Calculated properties

compound; functional; d(Si–F) at the transition state for the bond being cleaved [Å]; ν‡ (magnitude of the imaginary frequency, fixed slab) [cm⁻¹]; transition-state net Bader charge of the adsorbate [e]; ZPE correction to Ea,fwd [eV]
SiFCH3(ads) → SiCH3(ads) + F(ads) on NiSi(010) (Ni/Si termination, b < a < c); rev-vdW-DF2; 1.72; 61; 0.05; -0.01